Simulation summary

1. wurtzite GaN with Be on 16.7% of the cation sites and Sn on 16.7% of the cation sites, stress-free, one quasi-random Ga32Be8Sn8N48 cell: HSE06 on r²SCAN+rVV10 geometries (remark: this method missed its lab check) theoretical band gap (counting any defect levels) 2.30 eV
2. polar orthorhombic (Pca21) Hf0.5Zr0.5O2 with Ga on 6.25% of the cation sites and compensating vacancies on 1.56% of the O sites, (001) film at 0% biaxial strain, one quasi-random Hf15Zr15Ga2O63 cell: r²SCAN+rVV10 (remark: not checked against measurements) theoretical band gap (counting any defect levels) 4.01 eV
3. double-layer α-In₂Se₃ with an AbBcA lower layer (4-fold side down) and a BaCcB upper layer (4-fold side up), +2% in-plane biaxial strain, sites labeled bottom to top, uppercase for anions and lowercase for cations: r²SCAN+rVV10 (remark: not checked against measurements) theoretical band gap 0.82 eV
4. vacancy-compensated Gd-doped Pca2₁ ZrO₂, Gd on 6.25% of cation sites and vacancies on 1.56% of O sites, (001) thin film, in-plane biaxial strain -2%, one Zr₃₀Gd₂O₆₃ quasirandom supercell, homogeneous ferroelectric switching with the path passing through the tetragonal polymorph: HSE06 on r²SCAN+rVV10 geometries (remark: 4f levels left out) theoretical band gap (at the transition state) 5.27 eV
5. wurtzite-structure Al₀.₆₇Sc₀.₃₃N with 16.7% of its cation sites occupied by Lu, zero stress, one Al₂₄Sc₁₆Lu₈N₄₈ special quasirandom structure (SQS): HSE06 on r²SCAN+rVV10 geometries (remark: this method missed its lab check) theoretical band gap (counting any defect levels) 4.07 eV
6. ZrO₂ in the tetragonal P42/nmc phase with 3.12% barium and 6.25% tantalum substitution on the cation sublattice, zero stress, one Zr₂₉Ta₂BaO₆₄ special quasirandom structure (SQS): r²SCAN (remark: not checked against measurements; the tetragonal cell is distorted, and is tetragonal only on average) theoretical band gap (counting any defect levels) 4.28 eV
7. a 4-layer stack of MoS2 in AbA CaC AbA BcB stacking, sites lettered from the bottom, anions in capitals: rev-vdW-DF2 (remark: not checked against measurements) theoretical band gap 0.98 eV
8. tetragonal (P42/nmc) ZrO₂ doped with Al on 6.25% of the cation sites, with compensating vacancies on 1.56% and uncompensated vacancies on 1.56% of the O sites, zero stress, one Zr₃₀Al₂O₆₂ special quasirandom structure (SQS): r²SCAN+rVV10 (remark: not checked against measurements) theoretical band gap (counting any defect levels) 1.48 eV
9. Be-doped rock-salt MgO (1 Be replacing Mg in 16 formula units), (111) epi layer, fully strained to TiN, sp. gr. C1m1: DD-PBE0 on r²SCAN+rVV10 geometries (remark: not checked against measurements) theoretical band gap 7.64 eV
10. antipolar o-Hf₀.₅Zr₀.₅O₂ (Pbca) containing 6.25% La and 6.25% Y on a cation basis plus compensating V_O on 3.12% of the O sublattice, zero stress, one Hf₁₄Zr₁₄La₂Y₂O₆₂ special quasirandom structure (SQS): HSE06 on r²SCAN+rVV10 geometries (remark: not checked against measurements) theoretical band gap (counting any defect levels) 5.28 eV
11. wurtzite AlN with In on 33.3% of the cation sites, (0001) film at +3% biaxial strain, one quasi-random Al32In16N48 cell, uniform polarization reversal through the layered hexagonal structure: HSE06 on r²SCAN+rVV10 geometries theoretical band gap (at the transition state) 2.76 eV
12. anatase TiO2 with 7 Ge for Ti in 8 formula units, one quasi-random cell, stress-free, space group P-42m: HSE06 on r²SCAN+rVV10 geometries (remark: not checked against measurements) theoretical band gap 4.82 eV
13. 1L-WSe₂ on 2L-MoSe₂ (AbA CaC AcA from the bottom), stacking order: bottom → top, anions: uppercase, in-plane lattices: strained to match: optB86b-vdW (remark: not checked against measurements) theoretical band gap 1.06 eV
14. wurtzite AlN with Lu on 16.7% of the cation sites, (0001) film at +3% biaxial strain, one quasi-random Al40Lu8N48 cell: HSE06 on r²SCAN+rVV10 geometries (remark: this method missed its lab check) theoretical band gap (counting any defect levels) 4.37 eV
15. Sc-doped tetragonal (P42/nmc) ZrO₂ with Sc on 6.25% of cation sites and compensating vacancies on 1.56% of O sites, coherent with the (001) plane of the polar phase at +1% biaxial strain, in its own most stable orientation, one SQS supercell (Zr₃₀Sc₂O₆₃): PBEsol (remark: not checked against measurements) theoretical band gap (counting any defect levels) 3.87 eV
16. α-PbO2-type TiO2 with 1 Y for Ti and 1 F for O in 16 formula units, lowest arrangement found, stress-free, space group P1: HSE06 on r²SCAN+rVV10 geometries (remark: not checked against measurements; the α-PbO2-type cell's phonons weren't tested) theoretical band gap 4.33 eV
17. Yb-doped tetragonal (P42/nmc) ZrO₂ with Yb on 6.25% of cation sites and compensating vacancies on 1.56% of O sites, zero stress, one Zr₃₀Yb₂O₆₃ special quasirandom structure (SQS): HSE06 on r²SCAN+rVV10 geometries (remark: not checked against measurements; 4f levels left out) theoretical band gap (counting any defect levels) 5.62 eV
18. monoclinic ZrO₂ of space group P21/c doped with Gd at a 3.12% cation-site fraction and F at a 1.56% anion-site fraction, zero stress, one Zr₃₁GdO₆₃F special quasirandom structure (SQS): HSE06 on r²SCAN+rVV10 geometries (remark: not checked against measurements; 4f levels left out) theoretical band gap (counting any defect levels) 5.26 eV
19. Ge-substituted Pca2₁ ZrO₂, 3.12% of cation sites, zero stress, one Zr₃₁GeO₆₄ special quasirandom structure (SQS): HSE06 on r²SCAN+rVV10 geometries (remark: not checked against measurements) theoretical band gap (counting any defect levels) 5.46 eV
20. antiparallel bilayer of H-MoTe2 in AbA BaB stacking, stacking written from the bottom layer up, anion sites capitalized: LDA (remark: not checked against measurements) theoretical band gap 0.89 eV
21. vacancy-compensated Pb-doped Pca2₁ ZrO₂, Pb on 6.25% of cation sites and vacancies on 3.12% of O sites, zero stress, one Zr₃₀Pb₂O₆₂ special quasirandom structure (SQS): LDA (remark: not checked against measurements) theoretical band gap (counting any defect levels) 2.73 eV
22. the 180° domain wall on (100) in polar orthorhombic (Pca21) ZrO2, with the tetragonal pattern kept and the polar layers in register, at -2% biaxial strain across the polar axis: HSE06 on r²SCAN+rVV10 geometries (remark: not checked against measurements) theoretical band gap (of a single domain, on the supercell's k-mesh) 5.50 eV, theoretical band gap (with the walls, on the supercell's k-mesh) 5.45 eV, valence band edge relative to a single domain's 0.05 eV, conduction band edge relative to a single domain's 0.01 eV
23. rocksalt-structured MgO, (001)-oriented film under -2% biaxial strain, space group I4/mmm: PBEsol (remark: not checked against measurements) theoretical band gap 4.87 eV
24. 2D NbOCl₂ (monolayer, NbOI₂ prototype), at +2% strain along the halogen-bridged axis with the other axis held, relaxed from a polar start: r²SCAN+rVV10 (remark: not checked against measurements) theoretical band gap 1.02 eV